First-principles data

| Compound | Case | Method | Remark | Result |
|---|---|---|---|---|
| amorphous InGaZnO4 of low density (4.75 g/cm³) | O atom (neighbours Ga at 1.89 Å (which has 4 O), Ga at 1.91 Å (4 O), Zn at 1.95 Å (4 O); 2.12 Å from the defect) at an O vacancy (charge +2; the missing O was bonded to 2 In and 1 Ga; nearest metals Ga at 2.0 Å, In at 2.4 Å, Zn at 2.8 Å, Ga at 2.8 Å and In at 2.8 Å) | LAK ΔSCF on r2SCAN geometries | not checked against measurements; a learned potential made the glass; includes a lasting rearrangement of the glass; without the cell's charged background, about 0.2 eV higher per unit of positive charge | O 1s XPS binding energy shift vs. the mean over O atoms in the defect-free film 0.52 eV |
| amorphous SiO2 capped with amorphous HfO2 | O atom (bonded to 1 Si at 1.65 Å and 2 Hf at 2.14 to 2.32 Å; 2.3 Å from the defect's centre; 1.2 Å into the amorphous HfO2 from the interface) at an O vacancy (charge +2; 2.7 Å into the amorphous HfO2 from the interface) in a stack | HSE06 ΔSCF | atoms' shifts narrowly missed their lab check; one small model of the interface; includes a wider rearrangement of the stack | ΔBE (O 1s, same atom, with defect minus without) 1.22 eV |
| amorphous HfO2 with 6.7 OH per nm² | O atom (bonded to H and C, and to Hf of the surface) of intact adsorbed iPrOH, coverage 0.84 per nm² | r2SCAN ΔSCF on r2SCAN+rVV10 geometries | not checked against measurements; one small patch, and a learned potential made the glass | core-level O 1s binding-energy shift (relative to O bonded to H and C in gaseous iPrOH) -0.67 eV; initial-state part of the O 1s shift (relative to O bonded to H and C in gaseous iPrOH) 1.12 eV; final-state (screening) part of the O 1s shift (relative to O bonded to H and C in gaseous iPrOH) -1.79 eV |
| amorphous GaZnO_x (Ga/Zn = 1/1) | O atom (neighbours Ga at 1.83 Å (which has 4 O), Ga at 1.85 Å (4 O), Zn at 1.99 Å (4 O); 2.5 Å from the defect) at interstitial H (charge -1; as H on metal; nearest metals Zn at 1.6 Å, Zn at 1.9 Å, Ga at 2.2 Å, Ga at 3.0 Å and Ga at 3.1 Å) | LAK ΔSCF on r2SCAN geometries | not checked against measurements; a learned potential made the glass; usually not the lowest form at this charge; without the cell's charged background, about 0.2 eV higher per unit of positive charge | O 1s XPS binding energy shift vs. the mean over O atoms in the defect-free film -0.05 eV |
| low-cristobalite SiO2 (101) facet terminated by single silanols at 4.9/nm² | O atom (in C9H17N2O3Zr; bonded to C and O; accepting an H bond from O) of the adsorbed product of the step O-Zr(C5H5)(NMe2)2* + O3 → O-Zr(C5H5)(NMe2)(NMeCH2-OOOH)* (earlier: ZrCp(NMe2)3 binds at O-H and loses NMe2 as HNMe2), coverage 0.61 per nm² | r2SCAN ΔSCF on r2SCAN+rVV10 geometries | not checked against measurements; the product may have lower forms; less sure, as electrons probably drifted into a level that the hole pulls down | O 1s core-level shift (CLS) from O bonded to O in the free O3 molecule -2.81 eV; core-hole screening component of the O 1s XPS shift relative to O-bonded O in gaseous O3 -2.15 eV |